Calculated properties

- the aqueous cleavage of the Si-N bond of SiF3-NHSiH3 (a cluster model of silicon nitride) by acid hydrolysis with H3O⁺, 1 further explicit water, etchant at 1 mol/L, associative path: PBE0-D3(BJ)/SMD//B3LYP-D4 (remark: this method missed its lab check; with so few waters the barrier may be far off; ωB97M-V's Si-N barriers are far below those from measured etch rates) largest free energy barrier at 25 °C measured from the reactants or any preceding minimum 55.3 kJ mol⁻¹, lg(k/s⁻¹) per bond from Eyring theory at 25 °C and c(etchant) = 1 mol/L 3.1
- breaking of the Si-N bond of the SiN_x model cluster Si(NHSiH₃)₂F-NHSiH₃ by the H₃PO₄/H₃O⁺ pair in water, associative reaction path, 1 M etchant as a preformed complex, 3 added explicit waters: ωB97M-V/SMD//B3LYP-D4 (remark: this method missed its lab check; ωB97M-V's Si-N barriers are far below those from measured etch rates) largest free energy barrier at 25 °C measured from the reactants or any preceding minimum 28.9 kJ mol⁻¹, log10 of the Eyring rate constant per bond (s⁻¹) at 25 °C and 1 M preassociated etchant 7.7
- aqueous cleavage of the Si-C bond of Si(OH)2-CH2 in the ring Si(OH)2CH2(SiH2CH2) (a cluster model of SiC or SiCO) by F⁻, associative pathway, 3 additional explicit waters, etchant concentration 1 mol/L: ωB97M-V/SMD//B3LYP-D4 (remark: this method missed its lab check) largest free energy barrier at 25 °C measured from the reactants or any preceding minimum 67.9 kJ mol⁻¹, lg(k/s⁻¹) per bond from Eyring theory at 25 °C and c(etchant) = 1 mol/L 0.9, base-10 logarithm of the second-order rate constant per bond in L/(mol·s) from the Eyring equation at 25 °C and infinite dilution 0.9
- F⁻/NH₄⁺ attack on the Si–N bond of Si(OSiH₃)₃–NHSiH₃ (SiON cluster model) in water, associative reaction path, 1 M etchant as a preformed complex, 3 added explicit waters: ωB97M-V/SMD//B3LYP-D4 (remark: this method missed its lab check; ωB97M-V's Si-N barriers are far below those from measured etch rates) largest free energy barrier at 25 °C measured from the reactants or any preceding minimum 51.0 kJ mol⁻¹, log10 of the Eyring rate constant per bond (s⁻¹) at 25 °C and 1 M preassociated etchant 3.9
- hydrated HF and H₃O⁺ cleaving the Ge-Ge bond of Ge(OH)₃-GeH₃, a cluster model of Ge, extra explicit H2O: 3, etchant: 1 mol/L, preassociated, mechanism: associative, path: alternative to lowest found: ωB97M-V/C-PCM//B3LYP-D4 (remark: this method missed its lab check; ωB97M-V's barriers for Ge and SiGe are far above those from measured etch rates) largest free energy barrier at 25 °C measured from the reactants or any preceding minimum 206.3 kJ mol⁻¹
- HF-induced splitting of SiH(GeH₃)₂-GeH₃ (SiGe model cluster) at its Si–Ge bond with H₃O⁺ as co-reactant under aqueous conditions, adduct-free direct pathway, 1 M etchant as a preformed complex, 3 added explicit waters: PBE0-D3(BJ)/SMD//B3LYP-D4 (remark: this method missed its lab check; a lower path may exist; ωB97M-V's barriers for Ge and SiGe are far above those from measured etch rates) largest free energy barrier at 25 °C measured from the reactants or any preceding minimum 143.7 kJ mol⁻¹, log10 of the Eyring rate constant per bond (s⁻¹) at 25 °C and 1 M preassociated etchant -12.4
- Ge–Si oxidation by ClO⁻(aq) in SiGe modeled as the Ge(SiH₃)₃-SiH₃ cluster, 3 more waters included explicitly, 1 mol dm⁻³ etchant, oxidation proceeds stepwise: r2SCAN-D4/SMD//B3LYP-D4 (remark: this method missed its lab check; only the oxidant's O transfer was searched, and its Cl transfer may be much faster; ωB97M-V's barriers for Ge and SiGe are far above those from measured etch rates) largest free energy barrier at 25 °C measured from the reactants or any preceding minimum 44.3 kJ mol⁻¹, lg(k/s⁻¹) per bond from Eyring theory at 25 °C and c(etchant) = 1 mol/L 5.0
- aqueous cleavage of the Si-O bond of Si(C(CH3)3)(OH)2-OSiH3 (a cluster model of a low-k film or a silane's monolayer) by water (helped by H3PO4), associative pathway, 3 additional explicit waters, etchant concentration 1 mol/L: PBE0-D3(BJ)/SMD//B3LYP-D4 (remark: this method missed its lab check) largest free energy barrier at 25 °C measured from the reactants or any preceding minimum 118.4 kJ mol⁻¹, lg(k/s⁻¹) per bond from Eyring theory at 25 °C and c(etchant) = 1 mol/L -7.9
- HF(aq) cleavage of the Si-O linkage in SiF₃-OAl(OH)₃⁻, a cluster representing Al silicate, associative pathway, 3 additional explicit waters, etchant concentration 1 mol/L: ωB97M-V/C-PCM//B3LYP-D4 (remark: this method missed its lab check; the metal has fewer neighbors than in many solids, so may react far more easily than its film; the metal may hold too few waters; forms with a further bridge, which can be much lower, were left out) largest free energy barrier at 25 °C measured from the reactants or any preceding minimum 32.5 kJ mol⁻¹, lg(k/s⁻¹) per bond from Eyring theory at 25 °C and c(etchant) = 1 mol/L 7.1
- Si-O bond-breaking step in the wet etch of SiF₃-OGa(OH)₂(H₂O) (cluster model of Ga silicate) by aqueous F⁻, associative pathway, 3 additional explicit waters, etchant concentration 1 mol/L: ωB97M-V/C-PCM//B3LYP-D4 (remark: this method missed its lab check; the metal has fewer neighbors than in many solids, so may react far more easily than its film; the metal may hold too few waters; forms with a further bridge, which can be much lower, were left out) largest free energy barrier at 25 °C measured from the reactants or any preceding minimum 36.9 kJ mol⁻¹, lg(k/s⁻¹) per bond from Eyring theory at 25 °C and c(etchant) = 1 mol/L 6.3
- cleavage of the Si–O bond in Si(CH₃)F₂-OSiH₃, a molecular model of low-k organosilicate glass, by aqueous HF, associative pathway, 3 additional explicit waters, etchant concentration 1 mol/L: r2SCAN-D4/SMD//B3LYP-D4 (remark: this method missed its lab check) largest free energy barrier at 25 °C measured from the reactants or any preceding minimum 48.7 kJ mol⁻¹, lg(k/s⁻¹) per bond from Eyring theory at 25 °C and c(etchant) = 1 mol/L 4.3
- Si–N bond cleavage in the silicon nitride cluster model Si(NH₂)(OH)₂-NHSiH₃ by F⁻ with NH₄⁺ in aqueous solution, associative reaction path, 1 M etchant as a preformed complex, 3 added explicit waters: PBE0-D3(BJ)/SMD//B3LYP-D4 (remark: this method missed its lab check; probably overstates the barrier, as another protonated group would leave first; ωB97M-V's Si-N barriers are far below those from measured etch rates) largest free energy barrier at 25 °C measured from the reactants or any preceding on- or off-pathway minimum 53.0 kJ mol⁻¹, log10 of the Eyring rate constant per bond (s⁻¹) at 25 °C and 1 M preassociated etchant 3.5
- the aqueous cleavage of the Si-O bond of Si(OH)F2-OH by HF, 3 further explicit waters, etchant at 1 mol/L, an alternative to the lowest path found, associative path: PBE0-D3(BJ)/SMD//B3LYP-D4 (remark: this method missed its lab check; the vibrations don't confirm a saddle) largest free energy barrier at 25 °C measured from the reactants or any preceding minimum 43.5 kJ mol⁻¹
- the aqueous cleavage of the Ge-Si bond of Ge(OH)F2-SiH3 (a cluster model of SiGe) by HF, 3 further explicit waters, etchant at 1 mol/L, associative path: ωB97M-V/C-PCM//B3LYP-D4 (remark: this method missed its lab check; ωB97M-V's barriers for Ge and SiGe are far above those from measured etch rates) largest free energy barrier at 25 °C measured from the reactants or any preceding minimum 194.5 kJ mol⁻¹, lg(k/s⁻¹) per bond from Eyring theory at 25 °C and c(etchant) = 1 mol/L -21.3
- HF-mediated Ge–Si bond scission in the SiGe model cluster Ge(SiH₃)(OH)₂-SiH₃ in water, associative pathway, 6 additional explicit waters, etchant concentration 1 mol/L: ωB97M-V/SMD//B3LYP-D4 (remark: this method missed its lab check; ωB97M-V's barriers for Ge and SiGe are far above those from measured etch rates) largest free energy barrier at 25 °C measured from the reactants or any preceding minimum 146.7 kJ mol⁻¹, lg(k/s⁻¹) per bond from Eyring theory at 25 °C and c(etchant) = 1 mol/L -12.9, base-10 logarithm of the second-order rate constant per bond in L/(mol·s) from the Eyring equation at 25 °C and infinite dilution -12.9
- the aqueous cleavage of the Si-O bond of SiF3-OSiH3 (a cluster model of SiO2) by OH⁻, 2 further explicit waters, etchant at 1 mol/L, associative path: DLPNO-CCSD(T)/CBS//B3LYP-D4 plus ωB97M-V/SMD solvation (remark: this method missed its lab check) largest free energy barrier at 25 °C measured from the reactants or any preceding minimum 85.4 kJ mol⁻¹, lg(k/s⁻¹) per bond from Eyring theory at 25 °C and c(etchant) = 1 mol/L -2.2